Calculated properties

| Formula | Symmetry | Theory | Remark | Result |
|---|---|---|---|---|
| rock-salt strontium oxide | No. 225 | r2SCAN | - | hole effective mass (harmonic mean over directions) 0.876 m_e |
| Be2Sn2P3Bi | C2 | LAK | - | hole effective mass (harmonic mean over directions) 0.176 m_e |
| Cl$_6$Pb$_2$Sn | No. 166 | LDA | - | hole effective mass (harmonic mean over directions) 1.800 m_e; Voigt–Reuss–Hill shear modulus 9.35 GPa; Hill Young's modulus E$_H$ 24.89 GPa; elastic stiffness c11 46.74 GPa; elastic stiffness c12 21.14 GPa |
| H$_2$KPtRb | No. 160 | r²SCAN+rVV10 | doubtful | hole effective mass (harmonic mean over directions) 8.845 m_e |
| O$_5$SSeTl$_2$ | No. 1 | PBEsol | - | hole effective mass (harmonic mean over directions) 1.466 m_e; Voigt–Reuss–Hill shear modulus 5.95 GPa; Hill Young's modulus E$_H$ 16.09 GPa; polycrystalline Poisson's ratio ν (Hill average) 0.353; isotropic aggregate V$_P$ 2.108 km s⁻¹ |
| NaHI2 | I4/mcm | LDA | - | hole effective mass (harmonic mean over directions) 0.611 m_e |
| Hf$_2$N$_2$S | No. 194 | mTASK | - | hole effective mass (harmonic mean over directions) 0.446 m_e |
| aluminum monoxycarbide | No. 122 | r2SCAN | - | hole effective mass (harmonic mean over directions) 1.318 m_e |
| Ca3PtO4 | I4/mmm | HSE06 | doubtful | hole effective mass (harmonic mean over directions) 1.817 m_e |
| Hf$_2$N$_4$OSTi$_2$ | No. 38 | r2SCAN | - | hole effective mass (harmonic mean over directions) 0.606 m_e; highest Γ-point phonon frequency of the simulation cell 851.3 cm⁻¹ |
| SnHfO3 | R3m | rev-vdW-DF2 | - | hole effective mass (harmonic mean over directions) 1.002 m_e |
| RaAlInBr6 | R3 | SOGGA | doubtful | hole effective mass (harmonic mean over directions) 2.164 m_e |
| CaMnO$_8$Se$_2$ | No. 12 | r2SCAN | doubtful | hole effective mass (harmonic mean over directions) 3.956 m_e |
| CGa$_2$S | No. 122 | LDA | - | hole effective mass (harmonic mean over directions) 0.332 m_e |
| Al5Sb3Se3 | Pmm2 | PBEsol | - | hole effective mass (harmonic mean over directions) 0.264 m_e; Voigt–Reuss–Hill shear modulus 18.53 GPa; Hill Young's modulus E$_H$ 47.23 GPa; polycrystalline Poisson's ratio ν (Hill average) 0.274; isotropic aggregate V$_P$ 3.873 km s⁻¹ |
| BeTe$_2$Zn | No. 122 | PBEsol | - | hole effective mass (harmonic mean over directions) 0.255 m_e; Voigt–Reuss–Hill shear modulus 31.45 GPa; Hill Young's modulus E$_H$ 79.28 GPa; elastic stiffness c11 84.90 GPa; elastic stiffness c12 41.04 GPa |